Calculated properties

Compound	Case	Method	Remark	Nuclear quadrupole coupling constant C_Q of ¹⁷O [MHz]
amorphous InGaZnO4 (cooled at 3 K/ps)	O atom (bonded to 1 In and 2 Ga; 3.82 Å from the defect) at an O vacancy holding two H (charge +2; as one H on metal and a hydroxyl; the missing O was bonded to 2 In and 1 Zn; nearest metals In at 2.1 Å, Zn at 2.1 Å, In at 2.2 Å, Ga at 2.9 Å and Zn at 3.4 Å)	LAK on r2SCAN geometries	such values missed their lab check; a learned potential made the glass	4.46